Computed values

Formula & Space group & Method & Density [g/cm³] & Energy above competing phases [meV/atom] \\
\hline
monoclinic O4 Y2 & C2/m, monoclinic & r²SCAN & 5.21 & -2 \\